First-principles data

We ran TPSS on substitutional platinum on the boron site in c-BP (1 out of 27) (remark: doubtful: it includes the strain energy of another functional's geometry) and found that its energy of substitution is 3.24 eV.